First-principles data

DD-PBE0 on HSE06 geometries run on monoclinic HfO2 [P21/c], Si on Hf's site next to Sr on Hf's site, charge -1, spin 1/2, about C1 symmetry, nucleus: Hf with 7 O at 2.05 to 2.23 Å, 2.16 Å from the atom with the most spin (remark: this charge is never the stable one; the isotropic part lacks core polarization) finished: ¹⁷⁷Hf isotropic hyperfine parameter a_iso = -9.42 MHz, ¹⁷⁷Hf anisotropic hyperfine parameter b (A∥ = a + 2b) = -0.48 MHz